Density: theory against experiment

orthorhombic FeSe2: expt.: 7.21 g/cm³ (ferroselite); 7.134 g/cm³ (300 K); 7.12 g/cm³ (marcasite, X-ray diffraction) | calculated: DFT-PBE 7.075 g/cm³; DFT (LDA) 7.584 g/cm³; DFT-PBEsol 7.435 g/cm³
SbSI (Pnma): expt.: 5.33 g/cm³ (308 K, X-ray) | calculated: r2SCAN+rVV10 4.75 g/cm³; optB86b-vdW 4.79 g/cm³; DFT-PBE 4.55 g/cm³
β-MoSi2 (P6422): expt.: 6.29 g/cm³ (C40, hexagonal, X-ray); 6.32 g/cm³ (β, CrSi2 type) | calculated: DFT-PBEsol 6.345 g/cm³; DFT-r2SCAN 6.322 g/cm³; DFT-PBE 6.205 g/cm³
AgCuS (Cmcm): expt.: 6.33 g/cm³ (stromeyerite, calculated from X-ray cell); 6.26 g/cm³ (stromeyerite, from X-ray cell) | calculated: DFT (LDA) 6.638 g/cm³; DFT-PBE 5.87 g/cm³; DFT-r2SCAN 6.14 g/cm³
sternbergite (AgFe2S3): expt.: 4.303 g/cm³ (sternbergite, 298 K, X-ray cell volume); 4.275 g/cm³ (sternbergite, calculated from X-ray cell); 4.22 g/cm³ (sternbergite) | calculated: DFT-r2SCAN 4.24 g/cm³
alpha-CsSb (P212121): expt.: 4.58 g/cm³ (X-ray) | calculated: DFT-PBE 4.24 g/cm³; DFT-r2SCAN 4.38 g/cm³; DFT-HSE06 4.34 g/cm³
α″-Fe8N: expt.: 7.5 g/cm³ (x-ray density); 7.41 g/cm³ (α'') | calculated: DFT-PBE 7.61 g/cm³; DFT-PBEsol 8.007 g/cm³; DFT-r2SCAN 7.58 g/cm³
Cr3B4 (Immm): expt.: 5.763 g/cm³ (X-ray density); 5.8 g/cm³ (orthorhombic, D7b type, calculated from lattice constants) | calculated: DFT-r2SCAN 5.77 g/cm³; DFT-PBEsol 6.059 g/cm³; DFT-PBE 5.928 g/cm³